Calculated properties

CaCoS2O8 (space group C2/m) / MACE-MPA-0 (machine-learned potential) / bulk modulus 56 GPa
V3MoN2 (space group P3m1) / PET-MAD-S 1.6 (machine-learned potential) / bulk modulus 273 GPa
Ta4Fe2NiPdSn4 (space group I-4) / MACE-MPA-0 (machine-learned potential) / bulk modulus 188 GPa
CoPtAgCu (space group Pmm2), on the lattice of CoNiAgCu / SevenNet-0 (machine-learned potential) / bulk modulus 299 GPa
HfMn2As2 (space group I4/mmm) / DFT (r2SCAN) / bulk modulus 180 GPa
MoPb3S6Se2 (space group C2/m) / PET-MAD-S 1.6 (machine-learned potential) / bulk modulus 28 GPa
MnFePtNi5 (space group Amm2) / DFT-PBEsol / bulk modulus 220 GPa
Fe2NiPdTe8 (space group C2/m) / MACE-MPA-0 (machine-learned potential) / bulk modulus 37 GPa
Ag2Al (space group I4/mmm) / DFT (r2SCAN) / bulk modulus 110 GPa
Pd4Cu3Ga (space group Cmmm), Cmmm order with 42% unlike pairs / PET-MAD-S 1.6 (machine-learned potential) / bulk modulus 138 GPa
V2Al (space group Fmmm) / hybrid DFT (HSE06) / bulk modulus 173 GPa
InGaAl5N7 (space group R3m) / PET-OMAD-S (machine-learned potential) / bulk modulus 181 GPa
MnIrZn4 (space group C2/m) / SevenNet-0 (machine-learned potential) / bulk modulus 125 GPa
Li2CdSiTe4 (space group I-42m) / DFT-PBEsol / bulk modulus 30 GPa
Ti4AuAsC2 (space group P-6m2) / MACE-MPA-0 (machine-learned potential) / bulk modulus 142 GPa
Sr2Au6Sn (space group Fm-3m) / PET-MAD-S 1.6 (machine-learned potential) / bulk modulus 67 GPa